DFT results

Ta_2/θ-TaN(0001) with 1 ML NH occupying the next N sites (lowest-energy isomer located, incl. any surface reaction) was studied in RPBE (remark: the same calculation in r2SCAN+rVV10 missed its lab check; it reacts with the surface, and a lower structure may well be missing; an idealized termination), where its binding energy per atom against isolated adatoms (positive if bound) equals 0.17 eV, its energy per atom relative to the bulk metal equals -0.44 eV and its binding energy per atom against free atoms (positive if bound) equals 7.92 eV.